Simulation summary

According to HSE06 on r2SCAN+rVV10 geometries, (Al_Hf, V_O) defect pair at the 180° domain wall parallel to (010) in the polar orthorhombic Pca2₁ phase of Hf0.5Zr0.5O2 (with the tetragonal pattern reversed and the polar layers in register, which is locally Pbca, cations ordered in planes that alternate along c, charge +1, defect at (0, 0, 0) and (-0.25, -0.25, 0.25) of the non-polar parent's cell, 3-fold O site, one defect per 53 Å² of wall, wall moving with oxygen crossing the cation plane) (remark: not checked against measurements; uncorrected for its images' field, which can attract the wall) has an Ea for the wall step through the defect, easier direction of 0.521 eV, an activation energy of the single wall step that crosses the defect, taken in the harder direction of 0.529 eV, an overall DW propagation barrier across the defect site (easier direction) of 1.125 eV and an overall energy barrier for the domain wall to pass the defect, harder direction of 1.166 eV. At the r2SCAN+rVV10 level, one Cr atom on free-standing monolayer 1H-WS2 with one S vacancy in the upper face (remark: not checked against measurements; assumes that the spin changes freely) shows a top-to-bottom penetration barrier (Eb) from the as-landed adsorbed state of 4.58 eV and a bottom-to-top penetration barrier (Eb) from the as-landed adsorbed state of 3.31 eV. According to HSE06 (relaxed in HSE06) + transition-state theory with r2SCAN prefactors, V_O in amorphous In-Ga-Zn-O (In:Ga:Zn = 1:2:1 at. ratio) (171-atom sample no. 7) (remark: a learned potential made the glass; not checked against measurements) has a log10(D [cm²/s]) (q = +2, T = 100 °C) of -25.8, a log10(D [cm²/s]) (q = +2, T = 200 °C) of -20.7, a log10(D [cm²/s]) (q = +2, T = 300 °C) of -17.4 and a log10(D [cm²/s]) (q = +2, T = 400 °C) of -15.1. According to rev-vdW-DF2, Ta(CH3OH)(CH3O)(NH2)/ε-TaN(10-11) (N-terminated surface) has a d_min(Ta–N), adsorbate Ta to surface N of 2.00 Å, a minimum Ta-Ta bond length between adsorbate and surface of 2.85 Å, a d_min(N–Ta), adsorbate N to surface Ta of 2.17 Å, a longest tantalum-oxygen bond length in the adsorbate of 2.27 Å, a longest carbon-oxygen bond length in the adsorbate of 1.45 Å and a Ta–N bond length in the adsorbate of 2.18 Å. According to r2SCAN+rVV10, the reaction SiMe3(NMe2) → SiMe3* + NMe2* (SiMe3(NMe2) = (dimethylamino)trimethylsilane) on a-Al2O3 surface covered with fluorine at 7.2 atoms/nm² (1.11 nm² cell) (remark: a product has no bond to the surface, and might desorb; one patch of a glass that a learned potential made; the slab has a lower form) has a Si–F bond length of the newly formed bond in the product of 1.63 Å and a N–Al bond length of the newly formed bond in the product of 1.89 Å. According to rev-vdW-DF2, Cu(C5H7O2)2(cr) (molecular crystal, space group P21/c, 2 formula units per primitive cell) has a density of 1.630 g/cm3, a cell edge length parallel to the unique axis of 4.621 Å and a Γ-point frequency of the lowest optical branch of 36 1/cm. At the optB88-vdW//rev-vdW-DF2 level, the elementary step Mo(NH3)F3* → Mo(NH3)F2* + F* on β-Mo2N(001) (Mo/N termination) (remark: this method puts whole depositions too far uphill) shows a reaction energy at infinite separation of the adsorbed species of -0.09 eV. According to transition-state theory on optB88-vdW//r2SCAN+rVV10, dicarbonyl(cyclopentadienyl)(ethyl)ruthenium adsorbed on a full inhibitor layer of (dimethylamino)trimethylsilane (bound by SiMe3(NMe2) → SiC5H14N* + ½ H2; 1.9 per nm²) on bare ruthenium(0001) (1.57 nm² cell) (remark: not checked against measurements; with estimated vibrations) has a lg(k_des/s⁻¹), molecular desorption, T = 150 °C of 11.4 and a lg(k_des/s⁻¹), molecular desorption, T = 250 °C of 12.6. At the ωB97M-V/C-PCM//B3LYP-D4 with no outer waters and a literature proton hydration energy level, Ag(H2O)5+ = Ag(OH)(H2O) + 3 H2O + H+ (aqueous) (remark: the same calculation in ωB97M-V/SMD missed its lab check; a structure keeps a stray imaginary mode) shows a pKa value at 25 °C of 11.6. At the HSE06 on r2SCAN+rVV10 geometries level, rutile TiO2 with 1 Mg for Ti and 1 O vacancy in 8 formula units (lowest arrangement found, (110) film clamped to the lattice of IrO2, space group Cm) (remark: not checked against measurements; for one orientation of the dopants) shows a calculated bandgap energy of 3.82 eV. According to r2SCAN+rVV10, the band of the antisymmetric C-H stretch of CH3 bonded to C (the higher in wavenumber of 2 such; 2 modes per cell) at the reacting site after the step O-H* + Hf(MeCp)2Me(OMe) → O-Hf(MeCp)2(OMe)* + CH4 on α-cristobalite SiO2(101) surface with 4.9 single silanol groups per nm² (1.6 nm² cell) (remark: such values missed their lab check in r2SCAN+rVV10; the product may have lower forms) has an intensity-weighted harmonic frequency ΣI_iω_i/ΣI_i of 3131 1/cm, a band position with Morse anharmonic correction of 3006 1/cm and an ω_harm (D in place of H) of 2318 1/cm. At the PBEsol on HSE06 geometries level, a Si dangling bond (backed by three O) (charge +1; 4.5 Å into the amorphous SiO2 from the interface; nearest its centre are Si at 0.0 Å, O at 1.6 Å and O at 1.6 Å) in a stack of SiO2 on Si(111) (remark: atoms' shifts narrowly missed their lab check; one small model of the interface) shows a defect-induced Si 2p BE shift in the initial-state approximation (one atom, 0.0 Å from the defect center) of 3.03 eV, a defect-induced O 1s core-level binding energy shift (initial-state approximation, mean of 2 atoms at 1.6 Å from the defect centre, lower-valued of 2 groups there) of 2.33 eV, an initial-state O 1s core-level shift (CLS) in binding energy due to the defect for a single atom at 1.6 Å from its centre (higher in value of 2 inequivalent sites there) of 2.44 eV, a defect-induced Si 2p BE shift in the initial-state approximation (one atom, 2.8 Å from the defect center) of 1.31 eV, a defect-induced Si 2p XPS binding energy shift in the initial-state approximation for the one atom of the lower-valued of 2 types located 3.0 Å from the center of the defect of 1.11 eV and an initial-state Si 2p core-level shift (CLS) in binding energy due to the defect for a single atom at 3.0 Å from its centre (higher in value of 2 inequivalent sites there) of 1.24 eV. At the ωB97M-V//ωB97X-D3(BJ) level, gaseous Ni(O2CH)⁺ (triplet, cation of: (formato)nickel) (remark: the singlet is spin-contaminated, so the true gap may differ much) shows a singlet–triplet splitting ΔEST (singlet minus triplet, no ZPE) of 0.31 eV. At the LC-ωPBE-D3(BJ)/SMD//B3LYP-D4 level, the aqueous cleavage of the Si-O bond of Si(OH)-O at a corner of the cage Si4O6, whose other corners bear H (a cluster model of SiO2) by HF (3 further explicit waters, etchant at 1 mol/L, associative path) (remark: this method missed its lab check; the change with temperature is unreliable) shows a common logarithm of the transition-state theory (TST) rate per bond per second in 1 molar etchant at 80 °C of 4.6. At the DFT (LDA) level, wurtzite ZnO containing 8.33 at.% calcium relative to total cations ((0001) film at +1% biaxial strain, one quasi-random Zn44Ca4O48 cell) (remark: not checked against measurements) shows a unit-cell dimension a of 3.263 Å and a c-axis length of 5.101 Å. At the r2SCAN + Boltzmann transport with a constant mean free path level, YRhGe [Pnma] (r2SCAN structure, axes b < a < c) (remark: this method missed its lab check; the bands' parts of the mean Hall coefficient nearly cancel, so unequal scattering could change even its sign) shows a low-field Hall coefficient R0 for H ∥ a at T = 295 K of 3.08 ×10⁻¹⁰ m³/C, an ordinary Hall coefficient for B ∥ b and ωcτ ≪ 1 at 295 K (RH < 0 for electrons) of 2.17 ×10⁻¹⁰ m³/C, a RH (ordinary, B → 0, B ∥ c, T = 295 K, negative if electron-like) of -4.30 ×10⁻¹⁰ m³/C and an ordinary Hall coefficient R0 in the weak-field limit at 295 K, averaged over directions (negative for electron-like carriers) of 0.316 ×10⁻¹⁰ m³/C.